Calculated properties

## AgCd2InS4 (Pmn21)
r²SCAN results
net moment: 0.00 μB per atom